The band of the O-H stretch of OH bonded to Ta (3 modes per cell) on a-Ta2O5 surface at a coverage of 4.7 OH/nm² (simulation cell of 1.3 nm²) was studied in PBEsol (remark: not checked against measurements; one small patch, and a learned potential made the glass), where its IIR per cell (E ⊥ surface) equals 200 km/mol.
Within PBEsol, the band of the twist of SiH2 bonded to Ge and Si (mixed with the rock of SiH3 bonded to Si; one mode per cell) at the reacting site after the step Si2H6(g) → Si2H5* + H* (at neighbouring atoms of two dimers in one row (bare Si and bare Ge)) on clean Si(001)-2×1 (2.4 nm² cell) (remark: not checked against measurements; the product may have lower forms) is found to have an IIR per cell (E ⊥ surface) of 0.1 km/mol.
Within PBEsol, the band of the symmetric C-H stretch of CH3 bonded to N (4 modes per cell) at the reacting site before the step O-H* + O-Hf(C5H5)(NMe2)2* → (O)2Hf(C5H5)(NMe2)* + HNMe2 (earlier: HfCp(NMe2)3 binds at O-H and loses NMe2 as HNMe2) on amorphous SiO2 with 4.1 OH per nm² (1.5 nm² cell) (remark: not checked against measurements; one small patch, and a learned potential made the glass) is found to have an IIR per cell (E ⊥ surface) of 18 km/mol.
Within rev-vdW-DF2, the band of the scissor of NH2 bonded to Si (9 modes per cell) on β-Si3N4(0001) (NH2: 6.0 nm⁻², NH: 6.0 nm⁻²) (simulation cell of 1.5 nm²) (remark: not checked against measurements) is found to have an IIR per cell (E ⊥ surface) of 270 km/mol.
The band of the bend of OH bonded to two Al and Mo (mixed with the bend of OH bonded to two Al; the highest in wavenumber of 4 such; one mode per cell) at the reacting site after the step O-H* + MoOCl4 → O-MoOCl3* + HCl on (0001)-oriented α-Al2O3 with a hydroxylated surface (15.3 bridging OH sites/nm²) (simulation cell of 1.4 nm²) was studied in rev-vdW-DF2 (remark: not checked against measurements; the product may have lower forms), where its IIR per cell (E ⊥ surface) equals 14 km/mol.
The band of the antisymmetric Ga-N stretch of NH bonded to three Ga (mixed with the skeletal bend at NH bonded to three Ga; one mode per cell) at the reacting site before the step H* + H* → H2(g) (at two bonded surface atoms (Ga-H and N-H)) on otherwise clean GaN(10-10) (simulation cell of 1.3 nm²) was studied in PBEsol (remark: not checked against measurements; less sure, as it couples to atoms that were held), where its IIR per cell (E ⊥ surface) equals 0.1 km/mol.
The band of the Ge-Cl stretch of Cl bonded to Ge (4 modes per cell) on Si0.5Ge0.5(100)-(2×1), with one Cl on each dimer atom (1.2 nm² cell) was studied in PBEsol (remark: not checked against measurements; one random arrangement of the alloy; rough, from few k-points), where its infrared intensity per cell, sum of the two in-plane polarizations equals 50 km/mol.
The band of the symmetric C-H stretch of CH3 bonded to N (6 modes per cell) at the reacting site after the step O-H* + Hf(NMe2)4 → O-Hf(NMe2)3* + HNMe2 on Ge(100)-(2×1):H,OH (one of each per dimer, OH at the same end of every dimer in a row) (simulation cell of 1.3 nm²) was studied in PBEsol (remark: not checked against measurements; the product may have lower forms), where its IIR per cell (E ⊥ surface) equals 160 km/mol.
Within PBEsol, the band of the wag of NH2 bonded to Al (mixed with the rock of NH2 bonded to Al; the 2nd highest in wavenumber of 3 such; 2 modes per cell) on AlN(0001), with NH2 on three in four of the top Al atoms and NH3 on the rest (1.0 nm² cell) (remark: not checked against measurements; the slab has an unscreened polarization field) is found to have an IIR per cell (E ⊥ surface) of 0.0 km/mol.
Within rev-vdW-DF2, the band of the bend of OH bonded to two La (mixed with the bend of OH bonded to three La; the lower in wavenumber of 2 such; one mode per cell) on hydroxylated h-La2O3(0001) slab carrying 10.0 OH groups per nm² (simulation cell of 1.2 nm²) (remark: not checked against measurements; one of several forms of this termination) is found to have an IIR per cell (E ⊥ surface) of 7.8 km/mol.